DFT results

orthorhombic KCdF3 (Pnma) by hybrid DFT (HSE06) → calculated bandgap energy 5.42 eV
BaSr(BH4)3Cl (Cmcm) by DFT (r2SCAN) → formation enthalpy -0.64 eV per atom
InSeI (R3m, #160) by r²SCAN+rVV10 → calculated density 5.20 g/cm3, energy relative to competing phases 28 meV atom⁻¹, cohesive energy of the solid 2.90 eV per atom [lab value: InSeI (tetragonal, I41/a): density 4.69 g/cm³ (experimental density, not X-ray)]
C2N2S2 (Fdd2, #43) by r²SCAN+D4 → calculated density 1.56 g/cm3, energy relative to competing phases 568 meV atom⁻¹
K2NaCoCl6 (R-3, #148) by r²SCAN+rVV10 → V/N 23.4 Å³/atom
W2Si2N5 (P3m1) by DFT (PBE) → formation enthalpy -0.71 eV per atom
Cs2CuTaS4 (Fddd, #70) by HSEsol → magnetization M 0.00 Bohr magnetons per atom
AcTh2H6 (I4/mmm, #139) by r²SCAN+rVV10 → incompressibility 83 GPa